| compound | system | theory | remark | result |
|---|---|---|---|---|
| reaction CHCHC* → C2H2* + C* on Al-terminated θ-CuAl2(001) | - | rev-vdW-DF2 | - | stretched C–C distance of the dissociating bond in the transition state 2.19 Å; modulus of the imaginary harmonic frequency of the transition structure on a rigid slab 134 cm⁻¹; total net Bader charge of the adsorbed species in the TS geometry -3.93 e; zero-point energy contribution to the forward activation barrier -0.08 eV |
| gaseous GaCl2(dmp) | name: dichloro(3-dimethylaminopropyl)gallium | ωB97X-D3(BJ) | - | q_Hirshfeld(Ga) 0.40 e; Hirshfeld net atomic charge on each chlorine -0.27 e; Hirshfeld charge on the 3-dimethylaminopropyl ligand 0.16 e |
| amorphous Si3N4 slab terminated by NH2 (4.3 nm⁻²) and NH (4.3 nm⁻²) | C atom (in C4H8O; bonded to 2 H and 2 C; one of 2 alike) of reacted butanal (inserted into a surface Si-N bond), 0.86 nm⁻² coverage | r2SCAN on r2SCAN+rVV10 geometries | one small patch, and a learned potential made the glass; the surface is metastable, as it has a lower form; other products may be lower | net Bader charge of the carbon atom in the ground state 0.09 e; net Bader charge of the core-ionized carbon atom, core-hole charge included -1.08 e; number of electrons gained by the adsorbate on core-hole formation from Bader analysis, which overestimates the charge transfer 0.21; spread of initial-state C 1s binding-energy shifts over like sites (maximum minus minimum) 0.08 eV |
| Si(nPr)Cl3 adsorbed on W(110), with half a layer of O in threefold hollows (2×1) | coverage 0.88 per nm², intact | r2SCAN+rVV10 | at best metastable, as a reacted form is lower in r2SCAN+rVV10 | q_ads (Bader, net) 0.00 e; ΔΦ_ads -0.34 eV |
| the reaction Al(CH2CHCH2)(N(CH3)2)2* → Al(N(CH3)2)2* + CH2CHCH2* on Al/Rh-terminated RhAl(110) | - | harmonic transition-state theory on RPBE//rev-vdW-DF2 | - | log10 k_f(200 °C) in s⁻¹ 6.9; log10 k_f(300 °C) in s⁻¹ 8.0; log10 k_f(400 °C) in s⁻¹ 8.9; 300 °C reverse rate constant per site at unit coverages, log10(k/s⁻¹) 2.8; log10 of the fraction of gas-phase collisions with the surface that lead to reaction at 300 °C -4.8 |
| diamond(111), with one H on each top C atom | reaction C-H* + MoO2Cl2 → C-MoO2Cl* + HCl (ligand exchange on a hydrogen-ended surface), slab model with a 0.88 nm² lateral cell | transition-state theory on HSE06-D3(BJ)//r2SCAN+rVV10 | not checked against measurements; its electronic state is in doubt | log10(k/s⁻¹) from the adsorbed state at 100 °C -33.9; log10(k/s⁻¹) from the adsorbed state at 200 °C -24.0; log10(k/s⁻¹) from the adsorbed state at 300 °C -17.6; log10(k/s⁻¹) from the adsorbed state at 400 °C -13.0 |
| gaseous Nb(NtBu)F3⁻ | doublet, anion of: (tert-butylimido)trifluoroniobium | ωB97X-D3(BJ) | - | Nb–N distance 1.788 Å; min. Nb-F distance (centre to ligand) 1.946 Å; longest Nb(center)–F(ligand) distance 1.981 Å; smallest angle between two Nb–F bonds at the same Nb atom 92 deg; largest ∠F–Nb–F 134 deg; smallest F–Nb–N bond angle 105 deg |
| HfSiO4 glass | one H2O molecule, single-cell bottleneck, center-to-nearest-atom distance 1.37 Å in the pristine glass, closest approach 1.70 Å between H and O | transition-state theory on r2SCAN+rVV10 | not checked against measurements; a learned potential made the glass; bonds of the glass change; may hold only below about 10^-9 Pa; for the intact gas, which may also react with the glass; the barrier is only a lower bound for its path; uncertain by an order of magnitude or more; a real film may be far more permeable | log₁₀[P/(mol m⁻¹ s⁻¹ Pa⁻¹)] (that cell, dilute gas, 25 °C) -22.5 |